Computed values

compound	case	theory	remark	E_bind of F (isolated-atom reference, positive = stable against loss of the atom), same charge -1 with and without the atom [eV]	binding energy of F relative to a free F atom (positive if bound), Fermi level at the CBM of amorphous InGaZnO4 [eV]
N_O with an additional F near the a-SiO2/a-InGaZnO4 interface, model 2	at a depth of 1.5 Å in amorphous InGaZnO4 from interface 1	HISS	one site in one model; not checked against measurements	4.40	4.38